## Y3NbRu4 [No. 123]
DFT-r2SCAN results
ε′(633 nm): 2.6
imaginary part of the relative permittivity at 633 nm: 19

## MgVCo2 [No. 123]
DFT-r2SCAN results
ε′(633 nm): 6.6
imaginary part of the relative permittivity at 633 nm: 34